Compound & Case & Theory & Remark & Zn 2p chemical shift in binding energy, referenced to the average of all Zn sites in the defect-free film [eV] \\
\hline
low-density a-InGaZnO$_{4}$ model with ρ = 5.53 g·cm⁻³ & Zn atom (neighbours O at 1.91, 2.02, 2.06, 2.19 and 2.41 Å; nearest metal Ga at 2.79 Å), defect-free quenched configuration #1 & r2SCAN ΔSCF & not checked against measurements; a learned potential made the glass & 0.18 \\